We ran r2SCAN on the (111) surface of CeFe2Al10 [Cmcm] (ending in half a plane of Fe over Al) and found that its direction-averaged surface stress (tensile positive) is 0.9 N/m. When Cl on Se's site in BiSe2 [C2/m] (site 4i at 0.35 0 0.39, in the growth that favours it most) is calculated with r2SCAN+rVV10 with HSE06 band edges, the formation energy (EF = Eg/2) is 0.35 eV. We ran r2SCAN on Sc at infinite dilution in Ta₃Ni₂₀B₆ [Fm3̄m] (remark: it replaces Ta) and found that its solution energy referenced to the solute chemical potential at saturation is -0.08 eV and its relaxation volume ΔV_rel is 1.7 Å³ per solute atom. When a Cu atom occupying a Ga lattice site (Cu_{Ga}) in GaN is calculated with r2SCAN with HSE06 band edges, the number of singly occupied orbitals in the +1 charge state is 3, the number of singly occupied orbitals in the 0 charge state is 2, the number of singly occupied orbitals in the -1 charge state is 1 and the number of singly occupied orbitals in the -2 charge state is 0.00. When interstitial Ti (Tiᵢ) in Zn₂Ti₃O₈ [P4₃32] is calculated with HSE06, the E(4+/3+) - E_VBM is 2.95 eV, the E_CBM - E(4+/3+) is 1.47 eV, the E(3+/2+) - E_VBM is 3.70 eV, the E_CBM - E(3+/2+) is 0.71 eV, the E(2+/1+) - E_VBM is 3.92 eV and the E_CBM - E(2+/1+) is 0.50 eV. When an O atom occupying an As lattice site (O_{As}) in Ga₂₇As₂₆N [P1] (1a position (0.87, 0.5, 0.22), optimal growth conditions for forming this defect) is calculated with r2SCAN with HSE06 band edges (remark: further charges may be stable), the defect formation energy at the valence band maximum (q = +1) is 1.24 eV, the defect formation energy at the valence band maximum (q = 0) is 2.06 eV, the defect formation energy at the valence band maximum (q = -1) is 2.84 eV and the defect formation energy at the valence band maximum (q = -2) is 4.90 eV. When Liᵢ migration in MgO (+1 charge state) is calculated with RPA+ on HSE06's orbitals (remark: this method missed its lab check), the barrier to long-range migration in 3D is 1.45 eV. When the (10-1) surface of SrMgB2O5 [P21/c] (ending in O over half a plane of B4O4, O, O and Mg) is calculated with r2SCAN, the surface energy is 1.00 J m-2. When MoGa₄(211) surface [Im3̄m] (terminated by 2 Ga, with MoGa₂ beneath) is calculated with r2SCAN, the work function is 4.35 eV. We ran r2SCAN on the (011) surface of Li2CuO2 [Immm] (ending in Li over O) and found that its direction-averaged surface stress (tensile positive) is -0.1 N/m. We ran r2SCAN on KLaFe(CN)₆(101̄0) surface [P3̄1c] (terminated by 2 N, with KLaN₂ beneath) and found that its E − E_VBM of occupied surface states is 0.15 eV, its empty surface state depth below EC is 0.90 eV and its direction-averaged surface stress (tensile positive) is 0.2 N/m. When Te₂SO₇(010) surface [Pmn2₁] (O-terminated, with S (out of SO₂), 2 O (out of SO₂), O and 2 Te beneath) is calculated with r2SCAN+rVV10, the surface energy is 0.50 J m-2. When alpha-As₂Te₃(001) surface (As-terminated, with Te beneath) is calculated with r2SCAN+rVV10, the surface energy is 0.26 J m-2. We ran CCSD(T) embedded in RPA+ on Sᵢ migration in rutile SnO₂ (+2 charge state) (remark: this method missed its lab check) and found that its ΔEm ([0 0 1] direction) is 1.28 eV. When CuPO₃F [P1̄] is calculated with r2SCAN, the magnetic moment per atom is 0.00 Bohr magnetons per atom. When a substitutionally disordered alloy of MgSiP₁.₅As₀.₅ [I4̄2d] is calculated with r2SCAN, the mean Mg–P NN distance is 2.55 angstrom, the mean Mg–As NN distance is 2.60 angstrom, the mean Si–P NN distance is 2.26 angstrom and the mean Si–As NN distance is 2.34 angstrom. When a random alloy of Y2O2.938Se0.062 [Ia-3] is calculated with r2SCAN, the mean atomic volume is 15.1 A^3/atom. We ran r2SCAN+rVV10 with HSE06 band edges on Mg on the Sn site (Mg_{Sn}) in MgZnSn₂As₄ [I4̄] (2d (0, 0.5, 0.75), growth limit minimizing the defect's ΔHf) (remark: further charges may be stable) and found that its formation energy (EF = Eg/2) is 1.36 eV. When BaAu₂F₁₂ [P1] is calculated with HSE06, the calculated single-layer band gap is 4.34 eV. We ran r2SCAN+rVV10 on Mo₂TeSe₂S(0001) surface [P3m1] (Se-terminated, with Mo, Se and Te beneath and, on the other side, Se-terminated, with Mo, Se and S beneath) and found that its average surface energy of the two slab faces is 0.20 J m-2, its cleavage energy is 24.6 meV/Å^2 and its average of the principal surface stresses (mean of both faces, tension positive) is 0.1 N/m. When YWN₃(010) surface [Ama2] (N-terminated, with W beneath, from the bulk band edges) is calculated with HSE06, the EA is 3.75 eV. When Ge on Si's site in Ru2HfSi [Fm-3m] (in the growth that favours it most) is calculated with r2SCAN with HSE06 band edges, the defect formation energy at the valence band maximum (q = 0) is -0.06 eV. We ran r2SCAN on SrZrSi₂O₇(302̄) surface [P2₁/c] (SrZrSiO₄-terminated, with O beneath) and found that its calculated Eg,surf is 2.85 eV. We ran HSE06 on a vacancy on the Bi sublattice (v_{Bi}) in BiMgVO₅ [P2₁/c] (remark: further charges may be stable) and found that its E(2+/1+) - E_VBM is 1.05 eV, its E_CBM - E(2+/1+) is 3.35 eV, its E(1+/0) - E_VBM is 1.33 eV, its donor ionization energy (1+/0) is 3.06 eV, its acceptor ionization energy (0/1−) is 1.61 eV and its E_CBM - E(0/1−) is 2.79 eV.